Calculated properties

## Al8CuY2 (space group P4/mmm)
r²SCAN results
nearest neighbours (Cu–Al): 2.52 Å
nearest neighbours (Al–Al): 2.69 Å
nearest neighbours (Y–Al): 2.97 Å